Gd0.375Y0.625TaO4 (C2/c), random alloy; HSE06; calculated energy gap: 5.73 eV
ZnSi0.25Sn0.75P2 (I-42d, tetragonal), random alloy; HSE06; calculated energy gap: 1.94 eV
NiCoMnSe3 (P21/m); r2SCAN+rVV10; calculated energy gap: 0.00 eV
hafnium titanium oxide (Hf7TiO16) (P1, triclinic); r²SCAN; calculated energy gap: 3.46 eV